Simulation summary

Calculations on Hf on the La site next to the O self-interstitial (Hf(La)–O(i)) in A-type La2O3 (charge 0, spin 1/2, about Cs symmetry, nucleus: La with 8 O at 2.38 to 2.97 Å, 2.97 Å from the atom with the most spin, mean of 2 alike) with PBEsol on HSE06 geometries (remark: this charge is never the stable one; the isotropic part lacks core polarization) yield an isotropic ¹³⁹La hyperfine coupling a of -14.1 MHz and an axial ¹³⁹La hyperfine coupling b (A∥ = a + 2b) of -0.79 MHz.